Compound; Space group; Case; Functional; Result
(10-10) Sc2GeSe surface; R-3m, rhombohedral; 6.6-Å-thick slab; PBEsol; E_surf 1.60 J/m2
CuInCrS4; Imma, orthorhombic; -; HISS; "N(E) within ~0.4 eV of EF 0.057 states/eV per atom; spin polarization ratio near the Fermi energy 62.95 %; largest local magnetic moment (spin contribution) 2.987 μ_B"
K3LaF6; C2/m, monoclinic; -; HISS+SOC; calculated energy band gap 8.90 eV
AgCu9; C2/m; (100) surface, 4.0 Å film; PBEsol; E_surf 1.94 J/m2
(001) Pd4Cu3In2 surface; C2/m, monoclinic; 15.9-Å-thick slab; OFR2; E_vac − EF 4.41 eV
SrMg2Rh; Cmcm, orthorhombic; -; LDA; N(E) within ~0.2 eV of EF 0.500 states/eV per atom
Mg6VFeO8; P4/mmm, tetragonal; neutral antisite vanadium on the Mg sublattice (site 3 of 3), simulation box of 32 atoms; PBEsol; "N(E) within ~0.4 eV of EF 0.298 states/eV per atom; spin polarization ratio near the Fermi energy -0.04 %; total magnetization of the cell 14.73 μ_B; largest local magnetic moment (spin contribution) 3.113 μ_B"
Zr2NiGeSi; C2/m, monoclinic; -; LDA; N(E) within ~0.4 eV of EF 0.554 states/eV per atom
CaMgF4; C2/c, monoclinic; neutral Ca monovacancy, supercell size: 24 atoms, reference: pure elements; PBEsol; formation enthalpy 13.72 eV
La2Y3SbO8I2; I4mm; -; HSE06; atomic volume 18.8 A^3/atom
Nb8Mo; I4/mmm; (110) surface, 13.8 Å film; PBEsol; E_vac − EF 4.60 eV
Hf5Ru4Zn; P4/mmm, tetragonal; neutral Zn monovacancy, simulation box of 40 atoms; r2SCAN+SOC; N(E) within ~0.4 eV of EF 0.306 states/eV per atom